Calculated properties

1. t-zirconia, carriers: holes: HSE06 HSE06 hole effective mass along the lightest direction 1.04 m_e, m_h* in the heaviest direction (HSE06) 2.67 m_e, assured m*_DOS,h (HSE06) 3.09 m_e, valence band complexity factor N_v*K* from HSE06 10.5, assured HSE06 complexity factor for holes 3.0, smallest HSE06 direct gap between the top two valence bands near the band edge 0.00 eV
2. Ag2HgSiS4 [I-4]: r2SCAN+rVV10 enthalpy of formation -0.4 eV atom⁻¹
3. Cs4MgSb2 [R-3m]: HSE06 computed smallest direct band-gap energy E_g,dir 1.42 eV, computed band gap in the presence of spin-orbit coupling 1.13 eV
4. Ba₁₃GeO₁₄ [P2₁/m, #11]: r²SCAN computed smallest direct band-gap energy E_g,dir 0.52 eV, computed band gap in the presence of spin-orbit coupling 0.48 eV